We ran DFT (r2SCAN) on Zn6CaSr5 [Cmmm] and found that its mean Bader charge (Sr) is 1.23 e, its mean Bader charge (Ca) is 1.29 e and its mean Bader charge (Zn) is -1.24 e.
When BeAgAsO4 [I-4] is calculated with DFT (r2SCAN), the electron density of states mass is 0.41 m_e, the effective density of conduction states at 300 K is 6.5e+18 per cm³, the distance to the next conduction band is 4.42 eV, the hole mass is 3.3 m_e, the hole density of states mass is 13 m_e and the effective density of valence states at 300 K is 1.2e+21 per cm³.
When Ru7Yb4Sb6 [Im-3m] is calculated with DFT (r2SCAN), the electrons per atom (filled shells, Yb 5d) is 2.1, the electrons per atom (filled shells, Yb 4f) is 13.5, the band centre from the Fermi level (filled shells, Yb 4f) is -0.81 eV, the electrons per atom (filled shells, Ru 4d) is 7.5, the band centre from the Fermi level (filled shells, Ru 4d) is -2.00 eV and the electrons per atom (filled shells, Sb 5s) is 1.3.
When Ag3TaS4 [P-43m] is calculated with hybrid DFT (HSE06), the computed band gap is 2.78 eV.
When K2Sc2TeS6 [C2/m] is calculated with r²SCAN+rVV10, the volume is 25.2 Å³ per atom.
We ran DFT (r2SCAN) on Al4Zn2Ti3 [C2/m] and found that its elastic constant (C11) is 243 GPa, its elastic constant (C12) is 69.1 GPa, its elastic constant (C13) is 45.2 GPa, its elastic constant (C22) is 243 GPa, its elastic constant (C23) is 63.8 GPa and its elastic constant (C33) is 237 GPa.
We ran DFT (r2SCAN) on Li6HfTi2N6 [P-3] and found that its electron mass (in the ab plane) is 0.73 m_e and its electron mass (along c) is 6.8 m_e.
When V2C [Pnma] is calculated with DFT (r2SCAN), the electrons per atom (filled shells, V 3d) is 3.9, the band centre from the Fermi level (filled shells, V 3d) is -2.22 eV, the electrons per atom (filled shells, C 2p) is 3.3 and the band centre from the Fermi level (filled shells, C 2p) is -4.39 eV.
We ran DFT (r2SCAN) on Nb5Ti5Ge6 [Amm2] and found that its absorption of a small sphere in water (400 to 700 nm) is 12 μm²/μm³ and its absorption of a small sphere in water (700 to 1350 nm) is 4.7 μm²/μm³.
When Zr3C2 [P-3m1] is calculated with DFT (r2SCAN), the unscreened plasma energy of free electrons is 3.01 eV, the least unscreened plasma energy over polarisations is 2.19 eV, the lowest plasmon is 16.27 eV, the sunlight absorbed by an opaque piece is 50 %, the daylight through a 10 nm film is 36 % and the width of hyperbolic range is 0.00 eV.
When Fe2Sc7Te2 [Imm2] is calculated with DFT (r2SCAN), the elastic constant (C44) is 41.3 GPa, the elastic constant (C55) is 47.0 GPa and the elastic constant (C66) is 52.3 GPa.
When V2SnTl3F9 [P-3m1] is calculated with r²SCAN+U, the energy of formation is -2.44 eV per atom.
We ran DFT (r2SCAN) on Y2PdCu3Al4 [P-4m2] and found that its interband ε2 (3 eV) is 8.3 and its interband ε2 (5 eV) is 8.0.
We ran GW (G0W0@r²SCAN) on MnCa3N3 [Cmcm] and found that its computed band gap is 1.12 eV.
When Pt2Pd3Fe3 [Cmmm] is calculated with DFT (r2SCAN), the sizes of spin moments (with spin-orbit coupling, Pd) is 0.38 μB, the sizes of spin moments (with spin-orbit coupling, Pt) is 0.45 μB and the net spin moment (with spin-orbit coupling) is 11.80 μB per formula unit.
When C6H18Cl2N18NiO4 [P3] is calculated with r²SCAN+rVV10, the elastic constant (C11) is 28.9 GPa, the elastic constant (C12) is 20.7 GPa, the elastic constant (C13) is 19.6 GPa, the elastic constant (C33) is 43.2 GPa, the elastic constant (C44) is 12.5 GPa and the elastic constant (C14) is -1.4 GPa.